Calculated properties

GGA-PBEsol predicts that MnCo5Ga6 [Immm, orthorhombic] has a density of states within about 0.4 eV of the Fermi level of 0.637 states/eV per atom, a spin polarisation near the Fermi level of -28.64 %, a shear modulus (Hill average) of 63.99 GPa, a Young's modulus (Hill average) of 169.3 GPa, a largest spin moment on one atom of 1.572 μB and a Poisson's ratio (Hill average) of 0.323.
GGA-PBEsol predicts that LaPt2Ge [Cmcm, orthorhombic] has a volume of 20.1 Å³ per atom.
EV93 predicts that InGa4BP6 [P1, triclinic] has a computed widest gap near the Fermi level of 0.860 eV and a computed gap between filled and empty levels of 0.860 eV.
GGA-PBEsol gives a neutral La vacancy (next to 3 Pd and 4 Zn) in La2PdZn [P2_1/m, monoclinic] (32-atom host supercell, chemical potentials taken from the elemental phases) a formation energy of 2.24 eV.